Calculated properties

Calculations on gaseous GeMe3(dmp) (name: (3-dimethylaminopropyl)trimethylgermane) with G0W0@ωB97X-D3(BJ)//ωB97X-D3(BJ) yield a binding energy of occupied level 7 counted down from the HOMO, degenerate levels counted once of 13.5 eV, a binding energy of occupied level 8 counted down from the HOMO, degenerate levels counted once of 13.9 eV, a binding energy of occupied level 9 counted down from the HOMO, degenerate levels counted once of 14.1 eV, a binding energy of occupied level 10 counted down from the HOMO, degenerate levels counted once of 14.5 eV, a binding energy of occupied level 11 counted down from the HOMO, degenerate levels counted once of 15.5 eV and a binding energy of occupied level 12 counted down from the HOMO, degenerate levels counted once of 15.8 eV.

With r²SCAN on HSE06 geometries, we obtain for a Se atom occupying an As lattice site next to an O atom occupying an As lattice site in GaAs (charge +1, spin 1/2, about Cs symmetry, nucleus: Ga with 2 As at 2.46 Å and 1 Se at 2.58 Å, with the most spin) (remark: this charge is never the stable one) a local spin population from Voronoi analysis of 0.404 electrons.

With DFT (PBEsol), we obtain for randomly placed interstitial O atoms in TiSi2 (Cmcm) (12.1 per 100 lattice sites, begun on the site that a later DFT search found) a theoretical density of 4.01 g/cm3 and a (V − V_perfect)/V_perfect at equal number of lattice sites (uncertainty ≥ 0.5 pp) of 8.8 %.

With r2SCAN meta-GGA, we obtain for Rh_i in Si-rich a-SiN:H with 13 at.% H (averaged over the lowest-energy site in each cell) (remark: not checked against measurements; the glass is a bond-switching model) a donor level (+/0) above Ev of 0.83 eV and an acceptor level (0/-) above Ev of 0.98 eV.

With HSE06 hybrid DFT, we obtain for a V_N–H pair near the Si3N4/GaN heterointerface on the polar faces (Ga-face GaN(0001)/Si3N4, interface no. 1, 1.4 Å on the GaN side) (remark: one site in one model; the passivant doesn't stay bonded at the defect; the defect moves or rebonds away from this site; its depth differs with its charge) a total spin moment in charge state +1 of 1 μ_B, a nearest-neighbor distance of the H atom, to N, charge state +1 of 1.023 angstrom, an IAO charge of the H atom, charge state +1 of 0.31 e and a largest atomic Hirshfeld spin population, on Ga, charge state +1 of 0.29 μ_B.

With r²SCAN-D4/SMD//B3LYP-D4, we obtain for the breaking of the Si-N bond in a cluster model of SiCN, SiF3-N(CH3)SiH3, on reaction with H3PO4 in the aqueous phase (3 additional explicit water molecules, 1 M etchant, associative mechanism) (remark: this method missed its lab check; rough, as its top isn't a saddle; ωB97M-V's Si-N barriers are far below those from measured etch rates) an overall free-energy barrier ΔG‡ (25 °C, largest climb from the reactants or any earlier minimum) of 42.9 kJ/mol and a log10 k (Eyring, per bond, k in s⁻¹, 25 °C, 1 M etchant) of 5.3.

Calculations on a N atom occupying an O lattice site next to a F atom occupying an O lattice site in rhombohedral AlLaO3 (R-3c) (q = 0) with r2SCAN meta-GGA yield a Bader charge of one O atom 4.9 Å from the defect center of -1.57 e.

With PBEsol on r²SCAN geometries, we obtain for an additional silver atom in the amorphous La2Si2O7 matrix (q = 0, mean over supercells) (remark: not checked against measurements; a learned potential made the glass) an Em (10 Å, from lowest-energy site) of 1.57 eV.

Calculations on the gas-phase reaction Ru(cyclo[CHCHCHCHN])(EtCp) + Si(OH)3(Si(OH)3) → Ru(cyclo[CHCHCHCHN])(Si(OH)3) + Si(OH)3(cyclo[C(CH2CH3)CHCHCHCH]) (second reactant: a molecular model of an oxygen vacancy, which is an Si-Si bond; surface modeled: silica) with r²SCAN-D4//ωB97X-D3(BJ) (remark: not checked against measurements; the new group bends back onto the metal, which a surface may not allow) yield a 298 K reaction enthalpy of 278.9 kJ/mol.

With ωB97M-V/SMD//B3LYP-D4, we obtain for the aqueous cleavage of the Si-N bond of Si(NHSiH3)F2-NHSiH3 (a cluster model of silicon nitride) by F⁻ with NH4⁺ (3 further explicit waters, etchant at 1 mol/L, its parts already together, associative path) (remark: this method missed its lab check) a ΔG(INT3, adduct) vs. separated reactants at 25 °C of 21.3 kJ/mol, a ΔG‡ of TS4 (Si–N bond scission) measured from the separated reactants at 25 °C of 34.0 kJ/mol and a Gibbs free energy of the product complex relative to the separated reactants at 25 °C of -36.5 kJ/mol.

With PBEsol (partly with r²SCAN force constants) + T-matrix and Boltzmann transport, we obtain for an As interstitial defect in GaInZnO4 (R3m) (orientationally averaged, ordered configuration, 1×10²⁰ cm⁻³ defects in the +3 charge state, without scattering by free carriers) (remark: the same calculation in r2SCAN missed its lab check on dopants that give free carriers; the defect's scattering is probably a little low; the real, disordered material conducts heat much less well; rough, as an atom is too loosely held to be harmonic) a κ_lat(200 K) of 16.6 W/(m·K), a κ_lat(400 K) of 9.52 W/(m·K) and a κ_lat(600 K) of 6.88 W/(m·K).

Calculations on Hf on Al's site next to Mg on Al's site in theta-Al2O3 (C2/m) (charge -1, spin 1/2, on the Al site with 6 O at a mean 1.93 Å and the Al site with 6 O at a mean 1.93 Å, about C1 symmetry, nucleus: Al with 4 O at 1.75 to 1.79 Å, 3.0 Å from the atom with the most spin) with HSE06 hybrid DFT yield an aluminum-27 nuclear quadrupole coupling eQV_zz/h of -5.34 MHz, an asymmetry parameter η of 0.81, a local spin population from Voronoi analysis of 0.095 electrons, a PAW-sphere s spin population of the atom of 0.002 electrons, an integrated p spin density inside the atomic PAW sphere of 0.010 electrons and a d contribution to the site's PAW-sphere spin magnetisation of 0.011 electrons.

Calculations on C on O's site with added H near the interface of amorphous Al2O3 on amorphous InGaZnO4 (6.9 Å into the amorphous InGaZnO4 from interface 1) with HSE06 hybrid DFT (remark: one site in one model; its depth differs with its charge) yield a total spin moment in charge state +4 of 1 μ_B and a largest atomic Hirshfeld spin population, on C, charge state +4 of 0.40 μ_B.

With rev-vdW-DF2//r²SCAN+rVV10, we obtain for the reaction H2S(g) → S(surface) + H2(g) on initially bare NiSi(010), in the setting Pnma, whose b is the shortest axis, after adsorbing 0.9 S per nm² (1.13 nm² cell) (remark: not checked against measurements; a rebuilt layer, which a real surface needn't reach; the starting surface has a lower form) an average reaction energy from zero to this coverage of -1.88 eV.

With PBEsol (partly with r²SCAN force constants) + T-matrix, we obtain for a Cr atom occupying a Hf lattice site in monoclinic HfO2 (P21/c) (defect charge -1, spin magnetic moment 3 μB) (remark: not checked against measurements; the defect's scattering is probably a little low; a charged defect's resonance can depend on the cell's size; leaves out scattering by the defect's spin or reorientation; the host's anharmonic force constants fit less well than usual) a lowest resonance frequency of phonon scattering from scattering phase shifts, sharp and broad resonances alike of 4.2 THz.

Calculations on a 4-atom Zn cluster on TiN(111) capped by 1 ML NH occupying the N sites of the following layer (most stable structure that is 3D or stands on the surface) with r²SCAN+rVV10 (remark: an idealized termination) yield a min. d(Zn–Zn), intracluster of 2.53 angstrom, a shortest distance to a surface N atom of 2.17 angstrom, a sum of the Bader charges of the cluster atoms of 0.25 e, a total Hirshfeld spin moment of the cluster of 0.0 μ_B and a cluster–substrate binding energy excluding the relaxation of the detached cluster (positive = bound) of 0.95 eV.